{"compound": "Ca2Sc2Sb2P", "space_group": "#139", "method": "MACE-MPA-0 (machine-learned potential)", "VRH shear modulus G [GPa]": 31.61, "Young's modulus (Voigt–Reuss–Hill average) [GPa]": 78.89, "elastic constant C11 [GPa]": 129.4, "elastic constant C12 [GPa]": 14.54, "elastic constant C13 [GPa]": 17.19, "elastic constant C33 [GPa]": 113.2}
{"compound": "SrPb2Te2Se", "space_group": "#12", "method": "MACE-MPA-0 (machine-learned potential)", "VRH shear modulus G [GPa]": 21.39, "Young's modulus (Voigt–Reuss–Hill average) [GPa]": 53.99, "highest phonon frequency at q = 0 for the cell used in the calculation [cm^-1]": 158.4, "SrPb2Te3–SrPb2Se3 mixing energy (P-3m1 endmembers as reference) [meV/atom]": 0.905, "isotropic Poisson ratio (VRH)": 0.262, "longitudinal sound speed in the polycrystalline material [km/s]": 3.144}
{"compound": "SbAt3", "space_group": "#148", "method": "PET-MAD-S 1.6+D3(BJ) (machine-learned potential)", "VRH shear modulus G [GPa]": 9.82, "Young's modulus (Voigt–Reuss–Hill average) [GPa]": 23.72, "elastic constant C11 [GPa]": 23.16, "elastic constant C12 [GPa]": 6.71, "elastic constant C13 [GPa]": 6.73, "elastic constant C33 [GPa]": 37.64}
{"compound": "Zr3Ir2AuAl3", "space_group": "#189", "method": "PET-MAD-S 1.6 (machine-learned potential)", "VRH shear modulus G [GPa]": 67.17, "Young's modulus (Voigt–Reuss–Hill average) [GPa]": 175.7, "elastic constant C11 [GPa]": 256.3, "elastic constant C12 [GPa]": 87.62, "elastic constant C13 [GPa]": 134.6, "elastic constant C33 [GPa]": 162.9}
{"compound": "W2Mo5C7", "space_group": "P-6m2", "method": "SevenNet-l3i5 (machine-learned potential)", "VRH shear modulus G [GPa]": 164.2, "Young's modulus (Voigt–Reuss–Hill average) [GPa]": 430.9, "elastic constant C11 [GPa]": 564.6, "elastic constant C12 [GPa]": 295.7, "elastic constant C13 [GPa]": 221.8, "elastic constant C33 [GPa]": 856.2}
{"compound": "Ta3WMo2", "space_group": "#65", "method": "PET-OMAD-S (machine-learned potential)", "VRH shear modulus G [GPa]": 63.12, "Young's modulus (Voigt–Reuss–Hill average) [GPa]": 173.1, "isotropic Poisson ratio (VRH)": 0.371, "longitudinal sound speed in the polycrystalline material [km/s]": 4.460, "vt (polycrystal) [km/s]": 2.019, "Debye temperature ΘD from the average sound velocity [K]": 266.7}
{"compound": "CaNb2IrPt", "space_group": "#42", "method": "PET-OMAD-S (machine-learned potential)", "VRH shear modulus G [GPa]": 43.56, "Young's modulus (Voigt–Reuss–Hill average) [GPa]": 118.7, "isotropic Poisson ratio (VRH)": 0.362, "longitudinal sound speed in the polycrystalline material [km/s]": 4.511, "vt (polycrystal) [km/s]": 2.095, "Debye temperature ΘD from the average sound velocity [K]": 256.6}
{"compound": "NaZnCdInS4", "space_group": "Cm", "method": "PBEsol", "VRH shear modulus G [GPa]": 12.16, "Young's modulus (Voigt–Reuss–Hill average) [GPa]": 33.50, "highest phonon frequency at q = 0 for the cell used in the calculation [cm^-1]": 331.6, "NaCd2InS4–NaZn2InS4 mixing energy (Cm endmembers as reference) [meV/atom]": 1.824, "isotropic Poisson ratio (VRH)": 0.378, "longitudinal sound speed in the polycrystalline material [km/s]": 4.000}